Ga₂AlN₂As in Cm, on the lattice of Ga2AlN2P by r2SCAN meta-GGA => lowest zone-centre optic mode frequency (negative when imaginary) 106.5 cm^-1
ordered Sc₀.₂Ga₀.₈N in I4̄m2 by MACE-MPA-0 (machine-learned potential) => polycrystalline shear modulus in the Voigt-Reuss-Hill approximation 72.62 GPa, VRH-averaged elastic modulus E 187.2 GPa, elastic stiffness coefficient c11 304.2 GPa, elastic stiffness coefficient c12 40.83 GPa, elastic stiffness coefficient c13 114.4 GPa, elastic stiffness coefficient c33 188.0 GPa
Cd₃Zn₃S₄Se₂ in P3m1 by PET-MAD-S 1.6 (machine-learned potential) => elastic stiffness coefficient c44 17.86 GPa, Poisson's ratio ν_H in the Hill approximation 0.345, speed of sound (longitudinal, polycrystalline) 4.316 km s⁻¹, polycrystalline transverse sound velocity 2.100 km s⁻¹, Θ_D (elastic) 245.3 K
SrSnO₃ in Imma by r2SCAN meta-GGA => orientationally averaged electronic relative permittivity ε_r,∞ 3.967, polarization-averaged long-wavelength refractive index 1.992
SrSnSSe in P4/mmm, on the lattice of SrPbSSe by PET-OMat-S (machine-learned potential) => lowest zone-centre optic mode frequency (negative when imaginary) -121.1 cm^-1
MgSc₂Rh in P4mm, at 6 GPa by DFT (PBEsol) => lowest zone-centre optic mode frequency (negative when imaginary) 139.2 cm^-1
SiGe in P63mc by DFT-LDA => atomic volume 21 A^3/atom
Ag2PtF6 in R-3, +2.25% shear strain between [1-100] and [0001] by DFT (PBEsol) => computed direct band gap 2.274 eV
CrAs2 in C2/m, +1.5% uniaxial strain along [001] by HSE06 hybrid DFT => atomic volume 15 A^3/atom
CuAg in I4₁/amd by HSE06 hybrid DFT (remark: without LO-TO splitting) => highest phonon wavenumber at q = 0 (without LO–TO splitting) 188 cm^-1
WAlO₄ in C2/m, +1.5% shear strain between [100] and [010] by r2SCAN meta-GGA => lowest zone-centre optic mode frequency (negative when imaginary) 157.9 cm^-1
Cu₂Ni in Cmcm by r2SCAN meta-GGA => atomic volume 11 A^3/atom